| Crystal | Space group | Case | Functional | Remark | Conduction-band effective mass [m0] |
|---|---|---|---|---|---|
| GeZr3O8 | P-4m2 | - | LAK | - | 0.41 |
| HgAu2SiS3Se | Cm | on the lattice of Ag2HgSiS3Se | r²SCAN | doubtful | 0.35 |